Computed values

Within r2SCAN+rVV10, rutile-type TiO$_{2}$ with 1 Ba and 2 Ta substituted on the Ti sublattice per 16-formula-unit cell (lowest arrangement found, stress-free, space group P1, the ideal rutile cell's axes a ≤ b) (remark: not checked against measurements; the rutile cell is partly reconstructed; the rutile cell can't hold a distortion that may lower it; undoped rutile TiO2 comes out much too soft; includes local shifts around the defects) is found to have a mean Ti polar displacement ⟨u$_{a}$⟩ of 0.098 Å, an average polar displacement of Ti along b of 0.080 Å and a mean Ti polar displacement along the c axis of 0.039 Å.
the gas-phase reaction e + RhI → I⁺ + Rh + 2e was studied in CCSD(T)//ωB97X-D3(BJ) (remark: not checked against measurements; includes a large, rough spin-orbit shift; a ground state's spin is unsure; an atom's spin-orbit lowering may be too small), where its thermochemical threshold at 0 K equals 12.83 eV.